Computed values

PBEsol+D3 run on In2GaN3 (P31m) finished: calculated E_LUMO − E_HOMO = 0.142 eV
r2SCAN run on In3Al3As4Sb2 (Cm), neutral As vacancy (site 4 of 4), simulation box of 36 atoms finished: calculated E_LUMO − E_HOMO = 0.000 eV
HSE06 run on Cs3YF6 (P-1), O substitutional on F (site 1 of 3), site fraction 1/18 finished: calculated E_LUMO − E_HOMO = 3.608 eV, cell spin magnetic moment = 1 Bohr magnetons, largest on-site spin moment = 0.899 Bohr magnetons
r²SCAN+rVV10 run on ScAg2CoF7 (Imma), Cl substitutional on F (next to 1 Sc), site fraction 1/28 (remark: not the ground state; doubtful) finished: calculated E_LUMO − E_HOMO = 1.073 eV
BEEF-vdW run on Hg4S2SeTe (I-42m) finished: calculated E_LUMO − E_HOMO = 0.000 eV
MS-PBEl run on Sn2GeSi9 (Pmm2), neutral Ge vacancy, simulation box of 48 atoms finished: calculated E_LUMO − E_HOMO = 0.000 eV
RS-DDH run on MgTl2Cl4 (C2/m), O substitutional on Cl (2-fold site), 5% O doping finished: calculated E_LUMO − E_HOMO = 2.452 eV, cell spin magnetic moment = 1 Bohr magnetons, largest on-site spin moment = 0.350 Bohr magnetons
LDA run on In3Ga3Al2Sb8 (Cm), Pb substitutional on Ga (site 1 of 3), site fraction 1/9 finished: calculated E_LUMO − E_HOMO = 0.000 eV
rev-vdW-DF2 run on β-indium monoselenide, Co substitutional on Se, 6.25% Co doping finished: calculated E_LUMO − E_HOMO = 0.000 eV
HSE06 run on Cd2AlBiO6 (R3), Zn substituting for Cd (site 2 of 2), 1 in 8 finished: calculated E_LUMO − E_HOMO = 2.370 eV
PBEsol run on Cd2Zn4S3Te3 (P3m1), Hg substitutional on Cd (next to 3 S and 1 Te), site fraction 1/8 finished: calculated E_LUMO − E_HOMO = 0.000 eV
LDA run on Sn3GeSi8 (P3m1), neutral Sn vacancy (next to 3 Ge and 1 Sn), simulation box of 48 atoms finished: calculated E_LUMO − E_HOMO = 0.000 eV
r2SCAN run on Ag2HgSnS2Te2 (C2) finished: calculated E_LUMO − E_HOMO = 0.154 eV
HSE06 run on Ga3B3NAs5 (P2), Sn substitutional on As (site 1 of 3), site fraction 1/10 finished: calculated E_LUMO − E_HOMO = 0.000 eV
LDA run on In3Ga3N2As4 (Cm), P substituting for N, 1 in 6 finished: calculated E_LUMO − E_HOMO = 0.000 eV
HSE06 run on Sn2As2Se5 (P-3m1), Br substituting for Se (next to 3 As), 1 in 20 finished: calculated E_LUMO − E_HOMO = 0.000 eV